First-principles data

compound, space group, system, method, remark, result
NaLaZr2O6, Fm-3m, -, GW (G₀W₀@PBE), "doubtful: the step to a band edge, which was taken from another method's bands, may not hold here", computed band gap 3.97 eV
NbWS₄, No. 187, "(0001)-plane biaxial strain: +1%, cell clamped out of plane", LDA, -, "density of states within about 0.2 eV of the Fermi level 0.422 states/eV per atom; energy relative to the unstrained cell 2.904 meV/atom; mean in-plane stress, positive in tension 2.758 GPa"
SnPb₃S₄, No. 65, -, r2SCAN, doubtful: it includes the strain energy of another functional's geometry, formation energy -0.62 eV/atom
rhombohedral LaAlO₃, -, -, LDA, without LO-TO splitting, highest zone-center phonon frequency 778 cm-1
Li₂NbPO₆, No. 146, -, SevenNet-0 (machine-learned potential), -, volume 10.0 Å³/atom
NbSSe, -, sheet, PBE, doubtful, work function 5.73 eV
W₄As₃Te₂I₃, No. 6, using the W₄As₃Te₂Br₃ cell parameters, LDA, -, computed band gap 0.00 eV
cubic Laves phase ZrMn₂, -, FM spin arrangement, PBE, -, lattice constant a 7.019 Å; density 7.726 g/cm³; mean distance to the nearest neighbour 2.624 Å
Cr₃Fe₃Ni₂C₂, No. 115, "ε_[110] = +0.8%, uniaxial", PBEsol, doubtful, lattice constant a 3.735 Å; lattice constant c 7.466 Å; density 7.414 g/cm³; mean distance to the nearest neighbour 2.011 Å; shortest distance from Ni to its first shell of neighbours 2.593 Å; longest distance from Ni to its first shell of neighbours 2.688 Å
PtNi₂, No. 11, spin-paired calculation, PBE, -, lattice constant a 4.450 Å; lattice constant b 2.673 Å; lattice constant c 6.354 Å; density 13.73 g/cm³; mean distance to the nearest neighbour 2.540 Å
hexagonal-diamond Ge, -, "ε = +2.4% along [112̄0], all other strain components zero", PBE, -, lowest optical phonon at the zone centre (negative if imaginary) 52.00 cm⁻¹
ordered GaTe₀.₂₅Se₀.₅S₀.₂₅, No. 156, biaxially strained by -3% in the (0001) plane, LDA, -, computed smallest direct gap 0.538 eV
ZrTi₂NbSi₈, No. 38, -, PBEsol, -, density 4.760 g/cm³; mean distance to the nearest neighbour 2.511 Å; lattice constant a 7.182 Å; lattice constant b 3.555 Å; lattice constant c 13.79 Å; mean distance from the Zr site to its 10 nearest neighbours 2.748 Å
CaB₂CrO₆, No. 148, -, PBE+U, -, volume 10.5 Å³/atom
Rb₃TaNb₂O₉, No. 8, -, PBEsol, -, computed band gap 2.22 eV
TaNbCN, No. 156, -, r2SCAN, -, volume 11.2 Å³/atom